| Compound | Space group | Case | Theory | Result |
|---|---|---|---|---|
| Ir1 Ni2 Pd1 Si4 | Pm, no. 6 | ε$_{biax}$ = +1% in the (010) plane | DFT-PBE | electronic DOS in a window of about ±0.2 eV centered on the Fermi energy 0.284 states/eV per atom |
| Al1 Cu1 Ni1 Pt1 | P4mm, no. 99 | - | DFT-PBEsol | electronic DOS in a window of about ±0.2 eV centered on the Fermi energy 0.492 states/eV per atom; avg. Fermi velocity v$_F$ 4.475 10⁵ m/s |